## Si(100)-(2×1), with one H on each dimer atom, reaction Si-H* + SiH2Me2 → Si-SiHMe2* + H2 (ligand exchange on a hydrogen-ended surface), 1.18 nm² cell
rev-vdW-DF2//r2SCAN+rVV10 results
remark: not checked against measurements
adsorption energy E_ads of the reactant (negative = exothermic): -0.30 eV
ΔE_rxn (separated reactants → separated products): -0.34 eV
pre-desorption reaction energy E_rxn (vs. separated reactants): -0.37 eV
E_des of the gas-phase product: 0.03 eV

## clean Ge(001)-2×1, reaction AlCl3(g) → AlCl2* + Cl* (dissociative adsorption; the two halves go to the two atoms of one dimer) at whichever two nearby dimer atoms give the lowest path (bare Ge and bare Ge), 2.56 nm² cell
rev-vdW-DF2//r2SCAN+rVV10 results
remark: not checked against measurements
E_ads before reaction (negative = bound): -1.53 eV
energy of reaction, from isolated reactants to product: -1.04 eV
reaction energy relative to the separated reactants, product at the best site found: -1.11 eV

## clean (110) surface of RuO₂, reaction H2 → H* + H* (dissociative adsorption), lateral cell area of 1.18 nm²
RPBE//r2SCAN+rVV10 results
remark: not checked against measurements; its electronic state is in doubt; r2SCAN+rVV10's magnetism here may be an artefact
E_ads before reaction (negative = bound): -0.17 eV
energy of reaction, from isolated reactants to product: -0.66 eV
reaction energy relative to the separated reactants, product at the best site found: -1.60 eV

## β-Si₃N₄(0001) slab covered with 6.0 Cl/nm² and 6.0 NH/nm², etch step (*N)SiCl3 + Cl2(g) → *NCl + SiCl4(g) (Cl2 breaking the last Si-N back bond; once the site has reacted with 2 HCl), 1.50 nm² slab model
r2SCAN+rVV10 results
remark: not checked against measurements; includes the strain of a crowded layer
adsorption energy E_ads before reaction (negative = exothermic): -0.23 eV
ΔE (separated reactants → separated products): -0.83 eV
energy change on forming the adsorbed products from the separated reactants: -1.19 eV
desorption energy E_des of the volatile product: 0.36 eV

## MgF₂(110), ligand transfer F* + HCOOH → HCOO* + HF, which hands HCOO to a top Mg atom (originally bonded to 5 F), A = 1.58 nm² per surface cell
HSE06-D3(BJ)//r2SCAN+rVV10 results
remark: not checked against measurements
E_ads before reaction (negative = bound): -1.50 eV
ΔE_rxn (separated reactants → separated products): -0.38 eV
energy of the adsorbed product state with respect to the separated reactants: -1.52 eV
desorption energy of the volatile product: 1.14 eV

## α-AlF₃(011̄2) at its sixfold-coordinated site, ligand transfer F* + BBr3 → Br* + BFBr2, which hands Br to a top Al atom (originally bonded to 6 F), A = 1.92 nm² per surface cell
HSE06-D3(BJ)//r2SCAN+rVV10 results
remark: not checked against measurements
E_ads before reaction (negative = bound): -1.09 eV
ΔE_rxn (separated reactants → separated products): -0.37 eV
energy of the adsorbed product state with respect to the separated reactants: -1.37 eV
desorption energy of the volatile product: 1.00 eV

## α-cristobalite SiO₂(101) slab terminated by 4.9 single Si–OH groups per nm² of surface, etch step (*O)SnF3 + HF(g) → *OH + SnF4(g) (HF breaking the last Sn-O back bond; once the site has reacted with 2 HF; Sn in place of the reacting Si atom; the site also has a dative bond to *OH), 1.63 nm² slab model
rev-vdW-DF2//r2SCAN+rVV10 results
remark: not checked against measurements
adsorption energy E_ads before reaction (negative = exothermic): -0.61 eV
ΔE (separated reactants → separated products): 0.81 eV
ΔE_r for the most favorable site identified (isolated reactants → isolated products): 0.73 eV
energy change on forming the adsorbed products from the separated reactants: -0.07 eV
desorption energy E_des of the volatile product: 0.88 eV

## ScF₃(100) (6-fold coordinated site), ligand transfer F* + Hacac → acac* + HF, which hands acac to a top Sc atom (originally bonded to 6 F), A = 1.62 nm² per surface cell
rev-vdW-DF2//r2SCAN+rVV10 results
remark: not checked against measurements
E_ads before reaction (negative = bound): -1.62 eV
ΔE_rxn (separated reactants → separated products): -0.71 eV
energy of the adsorbed product state with respect to the separated reactants: -0.96 eV
desorption energy of the volatile product: 0.25 eV